Cs2AgPbF6 (Fm-3m) | PBEsol | formation energy -2.19 eV per atom
ZnSr2TeO6 (C2/m, no. 12) | SevenNet-0 (machine-learned potential) | formation energy -2.04 eV per atom
Sc3O (P6322, no. 182) | SevenNet-0 (machine-learned potential) | formation energy -1.50 eV per atom
Zn2Si (Fm-3m, no. 225) | RPA@r²SCAN | formation energy 0.15 eV per atom
ZnHg2PbSe4 (Pm, no. 6) | PBEsol | formation energy -0.29 eV per atom
BiSF (P3m1, no. 156) | SevenNet-l3i5+D3(BJ) (machine-learned potential) | formation energy -1.32 eV per atom
AuLa2Si (Pmmm, no. 47) | optB88-vdW | formation energy -0.65 eV per atom
InAlNSb (P3m1) | r²SCAN | formation energy -0.09 eV per atom
InTi3N (Pmmm, no. 47) | PET-OMAD-S (machine-learned potential) | formation energy -1.01 eV per atom
In2ZnLa3 (P4/mmm, no. 123) | LDA | formation energy -0.46 eV per atom
ScCaS2 (P4/mmm, no. 123) | PBEsol | formation energy -2.04 eV per atom
RuRh5 (P4/mmm, no. 123) | r²SCAN | formation energy 0.01 eV per atom
BaPbSe3 (C2/m) | r²SCAN-L | formation energy -1.02 eV per atom
boron arsenide (Fm-3m, no. 225) | r²SCAN | formation energy 0.92 eV per atom
Zn2MgS3 (P-4m2, no. 115) | LDA (remark: doubtful: it includes the strain energy of another functional's geometry) | formation energy -1.08 eV per atom
CaSc2Pt3 (P4/mmm) | PBEsol | formation energy -1.11 eV per atom
Sc6PtAl2 (P-62m) | r²SCAN | formation energy -0.57 eV per atom
HgRb2SiSe4 (I-42m, no. 121) | PBEsol | formation energy -0.76 eV per atom
AlNbTiC (P63mc, no. 186) | PBEsol+SOC (remark: doubtful: it includes the strain energy of another functional's geometry) | formation energy -0.71 eV per atom
ReHf (Pm-3m, no. 221) | r²SCAN+SOC | formation energy -0.33 eV per atom
Sn3GeSe8 (P2/m) | MS0 (remark: doubtful: it includes the strain energy of another functional's geometry) | formation energy -0.22 eV per atom
In2CuPtTi2 (P-6m2, no. 187) | rSCAN | formation energy -0.38 eV per atom
CdAgLaAs2 (P3m1, no. 156) | HSE06 | formation energy -0.85 eV per atom
Ga2W5Hf (P-4m2, no. 115) | r²SCAN | formation energy 0.02 eV per atom